First-principles data

CsLiPbSe2 [C2/m], (110) surface, 8.6 Å film by DFT (LDA) => CBM depth below vacuum 1.95 eV
Cd1 Mg3 O8 Sn2 [Imm2], chlorine atom occupying an oxygen lattice site (ClO) (next to 1 Cd, 2 Mg and 1 Sn), 1 out of 16 by DFT (r2SCAN) => a-axis lattice constant 6.301 Å, unit-cell edge length b 6.379 Å, unit-cell edge length c 8.838 Å, mean distance between the dopant and its 4 nearest neighbours 2.542 Å, change in cell volume per atom 4.517 %
Ga1 In5 Se5 Te1 [P3m1], aluminum atom occupying a gallium lattice site (AlGa), 1 out of 4 by HSE06+D3(BJ) => calculated largest gap near EF 0.958 eV, calculated E_LUMO − E_HOMO 0.958 eV
P1 Pd4 Sb3 Sr2 [P-4m2], sulfur atom occupying a phosphorus lattice site (SP), 1 out of 4 by DFT-PBEsol => density of states N(E) averaged over approximately EF ± 0.4 eV 0.469 states/eV per atom
P4 Ru6 Sc1 [P-6m2], neutral antisite ruthenium on the phosphorus sublattice (RuP) (6-fold site), 33 atoms per supercell, pure elements as reference by DFT (r2SCAN) => formation energy 3.66 eV
Hg1 S1 Te3 Zn3 [Amm2], (010) surface plane, film thickness 21.2 Å by mBEEF => CBM depth below vacuum 5.10 eV
C3 Cr1 Ta1 Zr1 [Imm2] by DFT-PBEsol => calculated energy band gap 0.00 eV
Ca3ZnO [R-3m], In substituting for Zn, 1 in 7 by DFT-PBEsol => energy of substitution -1.07 eV